We ran r2SCAN+rVV10 on a (100)-oriented CuNiO2 surface (C2/m) (thickness t = 4.8 Å) (remark: doubtful) and found that its largest spin moment on one atom is 1.531 μB. We ran r2SCAN+D4 on a nanosheet of LaH2Cl (R-3m) (1-layer slab) and found that its calculated band gap is 2.63 eV. We ran r2SCAN+SOC on neutral interstitial Cu in tungsten diphosphide (C2/m) (simulation box of 36 atoms) (remark: doubtful: the average over energy may be far from the value at the Fermi level itself, and can even change the other way) and found that its density of states within about 0.4 eV of the Fermi level is 0.270 states/eV per atom. When a (010)-oriented SnGeTe2 surface (Cm) (thickness t = 4.3 Å) is calculated with r2SCAN, the ionization energy is 4.94 eV. We ran OFR2 on a (110)-oriented LaYRhCu surface (F-43m) (thickness t = 12.3 Å) and found that its density of states within about 0.2 eV of the Fermi level is 0.804 states/eV per atom. We ran HSE06 on Bi2Si3O9 (P63/m) (remark: doubtful: it includes the strain energy of another functional's geometry) and found that its formation energy is -2.32 eV/atom. We ran r2SCAN+D3(BJ) on Th2S2SeH2 (R-3m) and found that its formation energy is -1.71 eV/atom. When Ge on the P site in chalcopyrite magnesium silicon diphosphide (1-in-20 replacement) is calculated with PBEsol, the net spin moment of the cell is 1 μB and the largest spin moment on one atom is 0.221 μB. We ran HSE06 on V6CrOs4Ru (Imm2) and found that its density of states within about 0.4 eV of the Fermi level is 0.800 states/eV per atom and its energy of mixing from V6CrRu5 and V6CrOs5 in the Immm structure is -5.931 meV/atom. We ran HSE06 on a (100)-oriented Rb5Cl4I surface (C2/m) (thickness t = 13.6 Å) and found that its electron affinity is 0.94 eV. We ran HSE06 on a (100)-oriented Cd2SnSiP4 surface (I-4) (thickness t = 8.6 Å) and found that its ionization energy is 5.36 eV. We ran GAM on ScZr3Ru4 (R-3m) and found that its density of states within about 0.4 eV of the Fermi level is 0.344 states/eV per atom. When a neutral vacancy on the Cl sublattice in SrTlSCl (R3m) (simulation box of 28 atoms) is calculated with HSE06, the net spin moment of the cell is 1 μB and the largest spin moment on one atom is 0.027 μB. When In on the Ga site in CaRh2GaSi (I4mm) (1-in-5 replacement) is calculated with BEEF-vdW, the density of states within about 0.4 eV of the Fermi level is 0.418 states/eV per atom. We ran HSEsol+SOC on a (110)-oriented ThNiPb surface (F-43m) (thickness t = 13.9 Å) and found that its ionization energy is 3.60 eV. When P substituting for B in Nb3Ru5B2 (P4/mbm) (1 in 8) is calculated with optPBE-vdW (remark: doubtful: it includes the strain energy of another functional's geometry), the substitution energy is 0.78 eV.